Computed values

When the (100) surface plane of InGa2Al3P6 (indium gallium aluminum phosphide) (C2) (17.6-Å-thick slab) is calculated with MS-PBEl (remark: doubtful: it includes the strain energy of another functional's geometry), the surface energy is 0.82 J m⁻².